Calculated properties

## aqueous cleavage of the Si-Si bond of Si(SiH3)(CH3)(OH)-SiH3 (a cluster model of silicon with carbon) by HF2⁻, extra explicit waters: 3, etchant: 1 M, mechanism: associative
r²SCAN-D4/SMD//B3LYP-D4 results
remark: this method missed its lab check
free energy of the pre-reaction complex with respect to the isolated reactants at 25 °C: 13.2 kJ mol⁻¹
G(TS1) − G(separated reactants) for Si–F formation at 25 °C: 59.0 kJ mol⁻¹
ΔG of the first intermediate (adduct) vs. separated reactants at 25 °C: 48.4 kJ mol⁻¹
Gibbs free energy of TS2 (Si–Si bond cleavage) relative to the separated reactants at 25 °C: 66.4 kJ mol⁻¹
relative free energy of the bond-cleaved second intermediate bearing a new group on its center (25 °C, sum of isolated reactants set to zero): 43.3 kJ mol⁻¹
Gibbs free energy change at 25 °C from the separated reactants to the third transition state (3 H transfers): 38.1 kJ mol⁻¹

## Sr-Ge co-doped wurtzite GaN with 12.5% Sr and 12.5% Ge on the cation sites, fully relaxed, single Ga36Sr6Ge6N48 SQS
DFT (PBEsol) results
remark: not checked against measurements; the gap is narrow, which makes responses unsure
vL along c at constant D: 7.00 km/s

## (101) face of alpha-cristobalite SiO2 carrying 4.9 hydroxyls per square nanometre as single silanols, C atom (in a molecule with no bond to the surface; bonded to 3 H and C; C-C 1.51 Å; one of 3 alike) of intact adsorbed Hf(NEtMe)4, at a coverage of 0.61/nm²
r²SCAN ΔSCF on r²SCAN+rVV10 geometries results
remark: its lab check passed, but had no case like this; at best metastable, as a reacted form is lower
C 1s core-level binding energy (CLBE, from the surface's pre-adsorption vacuum level, aligned to one measured peak): 289.87 eV

## η2-CuAl, (101) single crystal, in-plane transport perpendicular to [010], fully diffuse surface scattering (p = 0)
r²SCAN + a Boltzmann size-effect model results
remark: not checked against measurements; its bulk resistivity comes from a calculation that missed its lab check
line resistivity at 295 K (5 nm CD, aspect ratio 1): 30.7 uOhm cm
line resistivity at 295 K (10 nm CD, aspect ratio 1): 17.9 uOhm cm
line resistivity at 295 K (20 nm CD, aspect ratio 1): 11.4 uOhm cm

## orthorhombic YPd2Ga (space group Pnma, #62), structure relaxed with r2SCAN, axes chosen so that a > b > c
LAK results
specific Sharvin conductance, (001) plane: 0.367 ×10¹⁵ S/m²
specific Sharvin conductance, (100) plane: 0.376 ×10¹⁵ S/m²
specific Sharvin conductance, (010) plane: 0.568 ×10¹⁵ S/m²
specific Sharvin conductance, (110) plane: 0.498 ×10¹⁵ S/m²
specific Sharvin conductance, (101) plane: 0.374 ×10¹⁵ S/m²
specific Sharvin conductance, (011) plane: 0.463 ×10¹⁵ S/m²

## Y-substituted Pbca ZrO2 (antipolar orthorhombic), Y/(all cations) = 6.25%, compensating O vacancy site fraction = 1.56%, 0% biaxial strain relative to the polar phase's (111) plane, lowest-energy orientation for this phase, one Zr30Y2O63 SQS cell
r2SCAN meta-GGA results
remark: not checked against measurements
theoretical E_gap (counting any defect levels): 3.92 eV

## 2H-MoSe2 (space group P63/mmc), Sn on Mo's site
r²SCAN+rVV10 with HSE06 band edges results
highest stable charge state: 1 e
lower end of the stable charge-state range: -2 e

## amorphous HfO2 on amorphous InGaZn4O7, In atom (bonded to 5 O at 2.06 to 2.28 Å; 1.6 Å into the amorphous InGaZn4O7 from the interface) in a stack
HSE06 ΔSCF results
remark: atoms' shifts narrowly missed their lab check; one small model of the interface
ΔEB(In 3d) referenced to the average line position inside the a-InGaZn4O7 layer: -0.28 eV

## amorphous InGaZnO4 cooled from the melt at 3 K/ps, O atom (bonded to 1 In and 2 Ga; 2.69 Å from the defect) at an O vacancy holding one H (charge +1; as H on metal; the missing O was bonded to 2 In and 1 Zn; nearest metals Zn at 2.1 Å, In at 2.1 Å, In at 2.1 Å, Ga at 3.0 Å and Zn at 3.5 Å)
r2SCAN meta-GGA results
remark: such values missed their lab check; a learned potential made the glass
NQCC C_Q for ¹⁷O: 4.58 MHz
EFG tensor asymmetry: 0.54

## orthorhombic HfO2 (hafnium(IV) oxide) (space group Pca21, #29), V_{Hf}-V_{O} complex, charge -1, spin 1/2, on the O site with 3 Hf at a mean 2.10 Å, about C1 symmetry, nucleus: Hf with 7 O at 2.03 to 2.25 Å, 2.08 Å from the atom with the most spin
r²SCAN on HSE06 geometries results
remark: this charge is never the stable one; the electron may be partly the host's own
net spin within the atom's Voronoi cell: -0.013 electrons

## B1 magnesium monoxide, Cr_{Mg} center, defect density 1e20 cm-3, +1 charge state, 3 unpaired spins, electron-phonon scattering not included
PBEsol (partly with r²SCAN force constants) + T-matrix and Boltzmann transport results
remark: the same calculation in r2SCAN missed its lab check on dopants that give free carriers; the defect's scattering is probably a little low; leaves out scattering by the defect's spin or reorientation
⟨τph-def⁻¹⟩ at 2 THz: 0.12 ns⁻¹
⟨τph-def⁻¹⟩ at 3 THz: 0.59 ns⁻¹
⟨τph-def⁻¹⟩ at 4 THz: 2.3 ns⁻¹
⟨τph-def⁻¹⟩ at 6 THz: 27 ns⁻¹
⟨τph-def⁻¹⟩ at 8 THz: 55 ns⁻¹
⟨τph-def⁻¹⟩ at 12 THz: 78 ns⁻¹

## a-InGaZnO (In:Ga:Zn = 1:4:1), metal atom (of those within 4 Å) whose 1s level changes most at an O vacancy (charge +2)
LAK ΔSCF on r²SCAN geometries results
remark: not checked against measurements; a learned potential made the glass; without the cell's charged background, about 0.2 eV higher per unit of positive charge; some sites include a lasting rearrangement of the glass
site-averaged Ga 2p CLS (6 Ga sites, site BE minus mean Ga BE in the defect-free film): 0.58 eV
lowest Ga 2p binding energy shift among 6 Ga sites with respect to the Ga average in the defect-free film: 0.13 eV
Ga 2p binding energy minus its mean over Ga atoms in the defect-free film, highest of 6 sites where the atom in question is Ga: 0.89 eV

## monolayer MoS2 on a polar monolayer of CuBiP2S6, 2×2 on 1×1 cells, the polar layer strained to fit, the polar layer's dipole away from MoS2, which lies on its side without the Cu
r²SCAN+rVV10 results
remark: not checked against measurements
valence band maximum relative to the vacuum above (at Γ in the supercell's folded zone): -6.065 eV
layer 1 character of the valence-band maximum (bottom layer = 1): 7 %
layer 2 character of the valence-band maximum (bottom layer = 1): 93 %
conduction band minimum relative to the vacuum above (at K in the supercell's folded zone): -4.383 eV
layer 1 character of the conduction-band minimum (bottom layer = 1): 0.00 %
layer 2 character of the conduction-band minimum (bottom layer = 1): 100 %

## the transition state of the gas-phase abstraction WF6 + SiCl3 → WF5 + SiCl3F, doublet path
ωB97X-D3(BJ) results
magnitude of ν_imag: 478 cm-1
r(W–Si) for the extra bond linking the two reactants: 3.66 Å
W-Si Mayer bond order (extra bond between the reactants): 0.20
sum of Hirshfeld atomic charges Σq over the fragment from reactant 1: -0.13 e
net spin population on the first reactant fragment: 0.38

## rutile SnO2 (space group P42/mnm), F on O's site next to a vacancy of Sn, charge -2, spin 1/2, about C1 symmetry, nucleus: O with 2 Sn at 2.07 to 2.10 Å, with the most spin
DD-PBE0 on HSE06 geometries results
¹⁷O isotropic hyperfine coupling constant: -50.8 MHz
anisotropic ¹⁷O hyperfine coupling constant b (A∥ = a + 2b): -134 MHz
¹⁷O NQCC: -14.2 MHz
net spin within the atom's Voronoi cell: 0.913 electrons

## gas-phase formation of ScBr2I and HBr from ScBr3 and HI by protonolysis
PW6B95-D3(BJ)//ωB97X-D3(BJ) results
remark: the same calculation in ωB97M-V missed its lab check on transition metals' reaction enthalpies
enthalpy of reaction at 298 K: 11.3 kJ mol⁻¹

## orthorhombic ZrSi2 (zirconium disilicide) (space group Cmcm, #63), Si-rich by 0.2 at.%
PBEsol + transition-state theory with r²SCAN vibrations results
remark: the same calculation in r2SCAN missed its lab check on diffusion in compounds; a lower path may exist
activation energy for net-transport (not tracer) diffusion of Si along the b axis at 300 °C: 3.50 eV
log₁₀(Db / cm² s⁻¹) for net Si transport at 100 °C (non-tracer): -46.2
log₁₀(Db / cm² s⁻¹) for net Si transport at 300 °C (non-tracer): -29.8
log₁₀(Db / cm² s⁻¹) for net Si transport at 400 °C (non-tracer): -25.2

## ring-closed CH2CH2CHCHCH adsorbed on the aluminum-terminated (110) face of Al3Ti
RPBE//rev-vdW-DF2 results
remark: the same calculation in rev-vdW-DF2 missed its lab check
formation energy (reference species: CH4(g), H2(g)): 6.01 eV

## ferroelectric lithium metatantalate, Al_{i} center, each chemical potential set to the energy per atom of the pure element
rev-vdW-DF2 with HSE06 band edges results
remark: a lower state may be missing; the guest may have taken a host atom's site; not checked against measurements
formation energy with the Fermi level at midgap: -4.53 eV
defect charge state q (EF at midgap): 3 e

## H–O bond cleavage in adsorbed OH, leaving H* and O*, on Mo5Si3(110) with Si termination
optB88-vdW//rev-vdW-DF2 results
remark: the same calculation in rev-vdW-DF2 missed its lab check
reaction barrier measured from the adsorbed reactant: 0.98 eV

## gas-phase reaction TaCl4(OiPr) → TaCl3(OiPr) + Cl
CCSD(T)//PBE0-D3(BJ) results
BDE at 298 K: 377.1 kJ mol⁻¹

## cubic boron monoarsenide (space group F-43m, #216), Fe_{B} center, neutral charge state with 1 unpaired electron
PBEsol (partly with r²SCAN force constants) + T-matrix results
remark: not checked against measurements; leaves out scattering by the defect's spin or reorientation; rough, as its spin state depends on the k-points
frequency of resonant phonon scattering: 1.7 THz

## H:Si(001)-2×1, band of the Si-H stretch of SiH2 bonded to two Si (4 modes per cell) at the reacting site before the step H* + H* → H2(g) (with one atom from each of two neighbouring top atoms that aren't dimerised (SiH-H and SiH-H); each site atom also has an outer H), lateral cell size 2.4 nm²
r²SCAN+rVV10 results
average length of the bonds undergoing the stretching vibration: 1.490 Å
axial component of the bond's Cartesian interatomic force constant: 16.1 eV/Å²

## (111) surface of iridium with 25% of its fcc hollows occupied by oxygen in a 2×2 superstructure, surface Ir atom (bonded to 9 Ir, and to Xe of the adsorbate; 1.2 Å below the adsorbate-free surface's top heavy atom) beside reacted XeF2 (split into Xe (on Ir) and 2 × F (on Ir)), at a coverage of 0.98/nm²
RPBE ΔSCF on r²SCAN+rVV10 geometries results
remark: its lab check passed, but had no case like this; other products may be lower
EB(Ir 4f7/2) (EF = 0, calibrated to one experimental line): 60.22 eV
Ir 4f7/2 chemical shift referenced to the substrate's own Ir 4f7/2 line: -0.59 eV

## gas-phase reaction Al(CH3CH(CH3)O)(CH3)2 + SiCl(OSiH3)3 → Al(CH3)2Cl + Si(OSiH3)3(OCH(CH3)2), second reactant: a molecular model of a chloride; surface modeled: silica
r²SCAN-D4//ωB97X-D3(BJ) results
remark: not checked against measurements
enthalpy of reaction at 298 K: -49.3 kJ mol⁻¹

## adsorbate-free CoSi2(111) cut to expose an intact Si-Co-Si sandwich layer, surface Co atom (bonded to 7 Si, and to Ga of the adsorbate; 0.6 Å below the adsorbate-free surface's top heavy atom) beside reacted GaEt3 (split into C4H10Ga (on Co and Si) and C2H5 (on Si)), at a coverage of 0.91/nm²
r²SCAN on r²SCAN+rVV10 geometries results
remark: other products may be lower
Co Bader charge (ground state): -1.12 e
final-state Bader charge of Co, including the core-hole charge: -0.81 e

## atomic Br adlayer on Si-terminated HfSi(210) (b < c < a), simulation cell of 1.07 nm² in the surface plane
rev-vdW-DF2 results
remark: not checked against measurements
E_form per adsorbate (mean, 0.9 nm⁻², Br2(g) reference): -2.27 eV
E_form per adsorbate (mean, 1.9 nm⁻², Br2(g) reference): -2.26 eV
E_form per adsorbate (mean, 2.8 nm⁻², Br2(g) reference): -2.23 eV
E_form per adsorbate (mean, 3.7 nm⁻², Br2(g) reference): -2.21 eV
E_form per adsorbate (mean, 5.6 nm⁻², Br2(g) reference): -2.09 eV
E_form per adsorbate (mean, 6.5 nm⁻², Br2(g) reference): -2.02 eV

## gas-phase reaction e + SiF(NH2) → NH2⁺ + SiF + 2e
PBE0-D3(BJ)//ωB97X-D3(BJ) results
remark: not checked against measurements
0 K thermochemical limit for the reaction: 15.60 eV

## CuAu-I ordered In0.5Ga0.5As, V_{Ga} center, net spin moment: 0 μB for charge -1, 1 μB for charge -2
r2SCAN meta-GGA results
remark: the spin is unsure; may be a broken-symmetry spin state; depends on the cell's size; such values missed their lab check
effective vibrational quantum ħΩ at charge -1 along the generalized coordinate Q between charge states -1 and -2: 8 meV
E_rel (q = -2, from the q = -1 geometry): 0.05 eV
mean number of phonons emitted (Huang–Rhys factor) on relaxing in charge state -2 from the charge -1 geometry: 4.5
effective vibrational quantum ħΩ at charge -2 along the generalized coordinate Q between charge states -1 and -2: 8 meV

## HF adsorbed on GaN(0001), with NH2 on three in four of the top Ga atoms and NH3 on the rest, coverage 0.95 per nm², reacted: split into F (on Ga) and H (on N), 1 F-H bond opened
rev-vdW-DF2//r²SCAN+rVV10 results
remark: not checked against measurements; the slab has an unscreened polarization field; other products may be lower
reactive adsorption energy from the gas (negative if exothermic): -1.36 eV

## a-InGaZnO (In:Ga:Zn = 4:2:3), Zn atom (neighbours O at 1.95, 1.96, 2.04 and 2.17 Å; nearest metal Zn at 2.84 Å; 1.99 Å from the defect) at an O vacancy (charge +2; the missing O was bonded to 1 In, 1 Ga and 1 Zn; nearest metals Zn at 2.0 Å, Ga at 2.5 Å, In at 2.5 Å, Zn at 3.2 Å and Ga at 3.6 Å)
r2SCAN meta-GGA results
remark: not checked against measurements; a learned potential made the glass; without the cell's charged background, about 0.2 eV higher per unit of positive charge; with the core hole its sign may differ
initial-state Zn 1s core-level binding energy shift relative to the Zn average in the defect-free film: 0.91 eV
ΔEB(Zn 1s, initial state) with respect to the same site in the defect-free cell: 0.96 eV

## GaN (space group P63mc) doped with 2.7×10²¹ cm⁻³ Si (6.25% of the Ga sublattice), periodically repeated neutral dopants, lattice constants fixed at the undoped r2SCAN values, no SOC
r2SCAN meta-GGA results
remark: the same calculation in HSE06 missed its lab check
electron optical mass parallel to c for the rigid-band host at equal carrier concentration: 0.593 m0
basal-plane (⊥ c) electron conductivity mass of the pristine host under equivalent rigid-band n-type doping: 0.663 m0